[PET-MAD-S 1.6 (machine-learned potential)] CsHO (Cmc2_1): mean atomic volume = 18.3 Å³/atom
[GGA-PBEsol] MnFeNiGa (F-43m): mean atomic volume = 11.4 Å³/atom